Computed values

We ran transition-state theory on optB88-vdW//r2SCAN+rVV10 on the reaction O-H* + HfCl4 → O-HfCl3* + HCl at a full inhibitor layer of imidazole (bound by imidazole + OH* → C3H3N2* + H2O; 3.3 per nm²) on a-HfO2 (6.7 OH/nm²) (10 Pa gas pressure, 1.19 nm² cell) (remark: not checked against measurements; an unconfirmed saddle; one patch of a glass that a learned potential made; the separated products may be too high; with estimated vibrations) and found that its lg(r_net / s⁻¹) per site, competing pathways excluded, T = 150 °C is -2.1, its lg(r_net / s⁻¹) per site, competing pathways excluded, T = 250 °C is 0.8 and its lg(r_net / s⁻¹) per site, competing pathways excluded, T = 350 °C is 2.7.
When the reaction Ru(tmm)(CO)3 → Ru(tmm)(CO)2* + CO* (Ru(tmm)(CO)3 = tricarbonyl(trimethylenemethane)ruthenium) at a full inhibitor layer of benzaldehyde (bound by benzaldehyde → benzaldehyde*; 2.2 per nm²), less one molecule per cell, on clean (100) surface of TiN (cell footprint 1.78 nm²) is calculated with r2SCAN+rVV10 (remark: not checked against measurements), the energy change of reaction from isolated reactants to adsorbed products is -0.83 eV.
We ran r2SCAN+rVV10 on the reaction [C6H5O]* + MoCl5 → Cl* + [C6H5O]MoCl4 at a full inhibitor layer of phenol (bound by phenol + OH* → C6H5O* + H2O; 4.1 per nm²), less one molecule per cell, on a-SiO2 (4.1 OH/nm²) (cell footprint 1.45 nm²) (remark: not checked against measurements; one patch of a glass that a learned potential made; the slab has a lower form) and found that its energy change of reaction from isolated reactants to adsorbed products is -0.59 eV and its ΔE_r for non-interacting reactants going to non-interacting products is 0.36 eV.
We ran transition-state theory on r2SCAN+rVV10 on tetrakis(dimethylamido)hafnium adsorbed on a full inhibitor layer of butanethiol (bound by BuSH → C4H9S* + ½ H2; 6.1 per nm²), less one molecule per cell, on bare (110) face of tungsten (cell footprint 1.48 nm²) (remark: not checked against measurements; the reference layer relaxed to a lower form; with estimated vibrations) and found that its log10(k_des/s⁻¹) for molecular desorption at 150 °C is 12.6.
We ran r2SCAN+rVV10 on the reaction Si2Cl6 → Si2Cl5* + Cl* at a full inhibitor layer of aniline (bound by aniline → C6H6N* + ½ H2; 5.4 per nm²), less one molecule per cell, on bare Cu(111) (1.48 nm² cell) (remark: an unconfirmed saddle; the inhibitors move aside, over an unknown barrier) and found that its shorter reacting Si–Cl bond distance at the saddle point is 2.02 angstrom, its larger reactive Si-Cl separation at the transition state is 2.56 angstrom, its reacting Si–Cu bond distance at the saddle point is 3.98 angstrom and its reacting Cl–Cu bond distance at the saddle point is 2.95 angstrom.
We ran r2SCAN+rVV10 on MoO2Cl2 adsorbed on a full inhibitor layer of aniline (bound by aniline → C6H6N* + ½ H2; 3.9 per nm²), less one molecule per cell, on Mo(110), with half a layer of O in threefold hollows (2×1) (1.82 nm² cell) and found that its d(O_ads–Mo_surf), shortest is 2.09 angstrom, its d(Mo_ads–O_surf), shortest is 2.09 angstrom, its height of the precursor Mo atom above the topmost heavy atom of the undisturbed layer is -2.3 angstrom and its Bader charge of the adsorbate is -0.73 e.
We ran transition-state theory on optB88-vdW//r2SCAN+rVV10 on the reaction Ru(EtCp)2 → C14H17Ru* + H* (by C-H scission; Ru(EtCp)2 = bis(ethylcyclopentadienyl)ruthenium) at a full inhibitor layer of (dimethylamino)dimethyl(3,3,3-trifluoropropyl)silane (bound by SiMe2(C2H4CF3)(NMe2) → SiC7H15NF3* + ½ H2; 1.9 per nm²), less one molecule per cell, on bare (0001) face of ruthenium (10 Pa gas pressure, 1.57 nm² cell) (remark: not checked against measurements; an unconfirmed saddle; with estimated vibrations) and found that its Arrhenius activation energy of the reaction from the adsorbed state at 250 °C is 0.69 eV, its common logarithm of the forward reaction rate coefficient (per second, from the adsorbed state) at 250 °C is 6.5, its log k_b (base 10, backward reaction, s⁻¹) at 250 °C is 10.1 and its log10 of the reaction probability at 250 °C is 0.0.
When the reaction O-H* + SiMe2Cl2 → O-SiMe2Cl* + HCl (SiMe2Cl2 = dichlorodimethylsilane) on a-Al2O3 (7.2 OH/nm²) (10 Pa gas pressure, 1.11 nm² cell) is calculated with transition-state theory on r2SCAN+rVV10 (remark: this method missed its lab check on sticking probabilities; a lower path may exist; an adduct forms first, over the path's highest saddle; one patch of a glass that a learned potential made; the adsorbed product is no minimum; the slab has a lower form), the lg(r_net / s⁻¹) per site, competing pathways excluded, T = 150 °C is 0.9, the lg(r_net / s⁻¹) per site, competing pathways excluded, T = 250 °C is 0.5, the lg(r_net / s⁻¹) per site, competing pathways excluded, T = 350 °C is 0.3 and the lg(r_net / s⁻¹) per site, competing pathways excluded, T = 450 °C is 0.1.
When the reaction RuCpEt(CO)2 → C9H9O2Ru* + H* (by C-H scission, with the H going to the surface's N; RuCpEt(CO)2 = dicarbonyl(cyclopentadienyl)(ethyl)ruthenium) on distorted bare cubic TaN(100) surface (10 Pa gas pressure, 1.54 nm² cell) is calculated with transition-state theory on r2SCAN+rVV10 (remark: this method missed its lab check on sticking probabilities; a structure isn't fully relaxed; the ideal slab's distortion is peculiar to this cell; with estimated vibrations), the log10 of the first-order pre-exponential factor for reaction of the adsorbed species in s⁻¹ at 250 °C is 13.2 and the common logarithm of the forward reaction rate coefficient (per second, from the adsorbed state) at 250 °C is -0.6.
When H2O adsorbed on a full inhibitor layer of acetic acid (bound by AcOH + OH* → C2H3O2* + H2O; 4.1 per nm²) on amorphous MoO3 slab with a surface OH density of 4.1 per nm², modeling the native oxide on molybdenum (10 Pa gas pressure, 1.46 nm² cell) is calculated with transition-state theory on rev-vdW-DF2//r2SCAN+rVV10 (remark: r2SCAN+rVV10 missed its lab check on layers' densities and losses; one patch of a glass that a learned potential made), the log10 of the equilibrium fractional coverage by the intact molecule at 250 °C, ignoring reactions is -7.8.